First-principles data

According to HSE06 ΔSCF, a Si atom (bonded to 3 Si at 2.36 to 2.49 Å; 2.1 Å from the defect's centre; 8.6 Å into the Si from the interface) at a Si vacancy (charge 0; 7.6 Å into the Si from the interface) in a stack of SiO2 on Si(001) under 1.5% biaxial tension (remark: atoms' shifts narrowly missed their lab check; one small model of the interface; the frozen core made Si's shifts 12% too large in test molecules) has a binding-energy shift of the Si 2p photoemission line from its mean position in the defect-free Si interior of 0.06 eV.